DFT results

| Formula | Space group | Theory | Remark | Energy of formation [eV per atom] |
|---|---|---|---|---|
| BaCuSi | P63/mmc | PET-OMat-S (machine-learned potential) | - | -0.2 |
| SrAs2S4 | P1 | AM05 | doubtful: it includes the strain energy of another functional's geometry | -0.6 |
| TaNbSSe3 | P3m1 | DFT-LDA | doubtful: it includes the strain energy of another functional's geometry | -0.9 |
| ordered InTeBr0.5I0.5 | Cm | PET-OMat-S+D3(BJ) (machine-learned potential) | - | -0.6 |
| TaW2Ti | Pm | r²SCAN | - | 0.0 |
| MoAl2 | Cmmm | optB86b-vdW | doubtful: it includes the strain energy of another functional's geometry | -0.2 |
| ordered Mg0.5Hg0.5S | I-42d | PET-MAD-S 1.6 (machine-learned potential) | - | -0.9 |
| Sc3Ir2Cu | Cmmm | DFT-LDA | doubtful: it includes the strain energy of another functional's geometry | -0.8 |
| Fr2K2OBr2 | I4/mmm | optPBE-vdW | - | -1.7 |
| KMgZnBO3Br2 | R3 | vdW-DF-cx | - | -2.2 |
| SnHfO3 | R3m | GGA-PBEsol | - | -2.6 |
| Nb6IrAl | Pm-3 | r²SCAN+SOC | - | -0.4 |